We ran ωB97M-V//ωB97X-D3(BJ) on the product complex for the gas-phase ligand-exchange reaction Ta(CH3)2Cl3 + Al(CH3)3 → Ta(CH3)3Cl2 + Al(CH3)2Cl (spin singlet) (remark: not checked against measurements) and found that its ΔH(298 K) relative to separated reactants is -75.7 kJ mol⁻¹.
When the product complex of the gas-phase ligand exchange NiH(tmeda)Cl + SiH4 → NiH2(tmeda) + SiH3Cl (triplet; tmeda: tetramethylethylenediamine) is calculated with r²SCAN-D4//ωB97X-D3(BJ) (ωB97X-V for some structures) (remark: not checked against measurements; a ground state's spin is unsure), the ΔH(298 K) relative to separated reactants is 43.0 kJ mol⁻¹.
We ran ωB97M-V//ωB97X-D3(BJ) on the reactant complex of the gas-phase abstraction Ru(CH2CHCHCH2)(PhEt) + O → Ru(cyclo[C(CHCH3)CHCHCHCHCH])(CH2CHCHCH2) + OH (triplet; PhEt: ethylbenzene) (remark: not checked against measurements) and found that its ΔH(298 K) relative to separated reactants is -194.9 kJ mol⁻¹.
When the product complex for the gas-phase ligand-exchange reaction TiBr4 + In(CH3)3 → Ti(CH3)Br3 + In(CH3)2Br (spin singlet) is calculated with r²SCAN-D4//ωB97X-D3(BJ) (remark: not checked against measurements), the ΔH(298 K) relative to separated reactants is -60.4 kJ mol⁻¹.
We ran ωB97M-V//ωB97X-D3(BJ) on the product complex of the gas-phase reaction HfCp2Cl2 + Si(OSiH3)3 → HfCp2Cl + SiCl(OSiH3)3 (doublet; second reactant: a molecular model of an E′ centre, which is a threefold Si with an unpaired electron; surface modeled: silica) (remark: not checked against measurements; strong spin-orbit coupling is left out) and found that its ΔH(298 K) relative to separated reactants is -90.2 kJ mol⁻¹.
We ran PBE0-D3(BJ)//ωB97X-D3(BJ) on the reactant complex (RC) of the protolysis TaBr2F3(g) + HF(g) → TaBrF4(g) + HBr(g) (spin singlet) (remark: not checked against measurements) and found that its ΔH(298 K) relative to separated reactants is -29.8 kJ mol⁻¹.
We ran ωB97M-V//ωB97X-D3(BJ) on the reactant complex of the gas-phase insertion SnCl2 + GeH2 → Sn(GeH2Cl)Cl (singlet) (remark: not checked against measurements) and found that its ΔH(298 K) relative to separated reactants is -111.9 kJ mol⁻¹.
We ran PBE0-D3(BJ)//ωB97X-D3(BJ) on the product complex of the gas-phase protolysis Hf(N(CH3)2)4 + (CH3)3CNH2 → Hf((CH3)3CNH)(N(CH3)2)3 + HN(CH3)2 (spin singlet) (remark: not checked against measurements) and found that its ΔH(298 K) relative to separated reactants is -58.9 kJ mol⁻¹.
When the product complex of the gas-phase ligand exchange Al(CH3)2Cl + Al(N(CH3)2)3 → Al(N(CH3)2)(CH3)2 + Al(N(CH3)2)2Cl (spin singlet) is calculated with ωB97M-V//ωB97X-D3(BJ) (remark: not checked against measurements), the ΔH(298 K) relative to separated reactants is -247.7 kJ mol⁻¹.
We ran PW6B95-D3(BJ)//ωB97X-D3(BJ) on the product complex of the gas-phase protolysis Ni(CH2CHCH2)Cp + PH3 → Ni(PH2)Cp + CH3CHCH2 (spin singlet) (remark: not checked against measurements) and found that its ΔH(298 K) relative to separated reactants is -45.9 kJ mol⁻¹.
We ran ωB97M-V//ωB97X-D3(BJ) on the product complex for the gas-phase ligand-exchange reaction TaH3I2 + AlH3 → TaH4I + AlH2I (spin singlet) (remark: not checked against measurements) and found that its ΔH(298 K) relative to separated reactants is -151.6 kJ mol⁻¹.
We ran ωB97M-V//ωB97X-D3(BJ) on the product-side complex in the gas-phase protolytic ligand exchange IrF6 + CH3CH2OH → Ir(CH3CH2O)F5 + HF (2S + 1 = 4) (remark: not checked against measurements; strong spin-orbit coupling is left out) and found that its ΔH(298 K) relative to separated reactants is -91.2 kJ mol⁻¹.
We ran r²SCAN-D4//ωB97X-D3(BJ) on the reactant complex of the gas-phase abstraction Al(CH3CH(CH3)O)(CH3)2 + NH2 → Al(CH3CH(CH3)O)(CH2)(CH3) + NH3 (doublet state) (remark: not checked against measurements) and found that its ΔH(298 K) relative to separated reactants is -132.2 kJ mol⁻¹.
When the reactant complex of the gas-phase oxidative addition Rh(EtCp) + H2O → RhH(EtCp)(OH) (triplet state) is calculated with ωB97M-V//ωB97X-D3(BJ) (remark: not checked against measurements), the ΔH(298 K) relative to separated reactants is -54.8 kJ mol⁻¹.
We ran PW6B95-D3(BJ)//ωB97X-D3(BJ) on the reactant complex of the gas-phase oxidative addition NiCl2 + HBr → NiHBrCl2 (triplet) (remark: not checked against measurements) and found that its ΔH(298 K) relative to separated reactants is -37.0 kJ mol⁻¹.
We ran ωB97M-V//ωB97X-D3(BJ) on the product complex for the gas-phase ligand-exchange reaction BBr3 + Al(C2H5)3 → BBr2CH2CH3 + Al(C2H5)2Br (spin singlet) (remark: not checked against measurements) and found that its ΔH(298 K) relative to separated reactants is -191.5 kJ mol⁻¹.